We ran PBE+D3(BJ) on ordered Sn0.5Ge0.5O2 (I-4m2) and found that its lowest optical-branch frequency at the BZ center (negative for an imaginary mode) is 131.1 cm⁻¹.

When BN (Fmm2) is calculated with rev-vdW-DF2, the lowest optical-branch frequency at the BZ center (negative for an imaginary mode) is 743.2 cm⁻¹.

When PbSi2N4 (I-42d) is calculated with r²SCAN, the lowest optical-branch frequency at the BZ center (negative for an imaginary mode) is 111.7 cm⁻¹, the one-third of the trace of the high-frequency dielectric tensor is 6.628 and the orientationally averaged refractive index in the long-wavelength limit is 2.575.

When Al1 Cu2 Ni1 (F-43m) is calculated with PBE, the lowest optical-branch frequency at the BZ center (negative for an imaginary mode) is 164.1 cm⁻¹.

When 1T-TiSe2 (pressure: 1.5 GPa) is calculated with PBE+D3(BJ), the lowest optical-branch frequency at the BZ center (negative for an imaginary mode) is 142.9 cm⁻¹.

We ran PBEsol on Ge1 O8 Si2 Ti1 (P-1) and found that its lowest optical-branch frequency at the BZ center (negative for an imaginary mode) is 94.97 cm⁻¹, its one-third of the trace of the high-frequency dielectric tensor is 4.795 and its orientationally averaged refractive index in the long-wavelength limit is 2.190.

When MnFe2 (P-3m1) (-4.5% biaxial strain in the (0001) plane) is calculated with r²SCAN, the lowest optical-branch frequency at the BZ center (negative for an imaginary mode) is 161.2 cm⁻¹.

We ran r2SCAN+D3(BJ) on SnS2 (P42/nmc) and found that its lowest optical-branch frequency at the BZ center (negative for an imaginary mode) is 37.56 cm⁻¹.